Simulation summary

1. RbInAs4 [C2], temperature: 300: r2SCAN+rVV10 r2SCAN Boltzmann-transport lattice thermal conductivity κ_l along the best-conducting direction at 300 K 2.09 W/(m K), direction-averaged phonon thermal conductivity of the isotopically pure crystal at 300 K from the Boltzmann transport equation with r2SCAN 1.29 W/(m K), 4-phonon to total scattering rate ratio for heat-carrying modes (phonon BTE, r2SCAN, 300 K) 18.0 %, phonon mean free path at 50% cumulative lattice thermal conductivity at 300 K (BTE, r2SCAN) 11.9 nm, κ_L along a at 300 K (BTE, r2SCAN) 2.09 W/(m K), κ_ph(300 K) parallel to b from the Peierls–Boltzmann equation at the r²SCAN level 1.28 W/(m K)
2. In-Bi compound InBi [I41md, #109]: r2SCAN, for the best-conducting or the mean polarisation energy ħω_pl of the lowest plasma resonance (highest-conductivity or mean polarisation) 11.59 eV
3. rubidium calcium phosphide Rb4CaP [P-3m1, #164], (0001) surface plane: r2SCAN surface energy per unit area 0.0 J/m2
4. GaTe [P-3m1], (0001) surface: r2SCAN+rVV10 ionization potential 5.1 eV; vs expt.: GaTe (C2/m): ionisation energy 4.95 eV
5. copper molybdenum oxide Cu2MoO4 [P2/c, #13], temperature: 900, bands: hse06, carriers: holes, doping: 19: strained cells' levels (r2SCAN, without spin-orbit coupling) deformation potential E_def of the valence band 1.8 eV
6. yttrium silver antimonide Y3Ag3Sb4 [I-43d, #220]: r2SCAN+rVV10 mass density 7.41 g cm⁻³, energy relative to the most stable decomposition products 121 meV/atom, atomisation energy per atom 4.10 eV atom⁻¹
7. LaY3Rh3PtSbTe3 [R3m, #160], (21-31) surface plane: r2SCAN+rVV10 (remark: may be polar) surface energy per unit area 1.2 J/m2
8. potassium zinc phosphide KZnP [P63/mmc, #194]: HSE06 computed band-gap energy 1.8 eV